Calculated properties

formula & symmetry & system & functional & result \\
\hline
Li4RhH4 & I4/m, tetragonal & - & r2SCAN+rVV10 & least plasma energy over polarisations 3.51 eV; share of sunlight that a flat surface absorbs 50 %; plasmonic quality −ε1/ε2 at 633 nm 0.68; reflectance at 633 nm 27 %; transmittance of daylight through a film 10 nm thick 91 %; contrast of the reflectance between polarisations at 633 nm 77 points \\
Zr6ReSb2 & P-62m, hexagonal & wavelength: 633, thickness: 10 & PBEsol & least plasma energy over polarisations 1.86 eV; ratio of the second-greatest to the greatest of the three principal plasma energies 0.50; reflectance at 633 nm 53 %; plasmonic quality −ε1/ε2 at 633 nm 0.00; lightness L* 78; redness a* -1 \\